DFT results

InGaZnO4 in the amorphous phase, O vacancy (charge +1; the missing O was bonded to 2 Ga and 1 Zn; nearest metals Ga at 1.8 Å, Ga at 1.8 Å, Zn at 2.4 Å, Ga at 3.9 Å and In at 3.9 Å) / r2SCAN (remark: not checked against measurements; a learned potential made the glass; this form is never the stable one in HSE06) / standard deviation of the complete electron paramagnetic resonance line shape from hyperfine coupling to indium, gallium and hydrogen nuclei: 40.9 mT / rms EPR linewidth ΔB_rms (whole pattern, In, Ga and H hyperfine structure, top-contributing nucleus left out): 23.4 mT / normalized participation ratio of the spin density (~170-atom cell): 0.053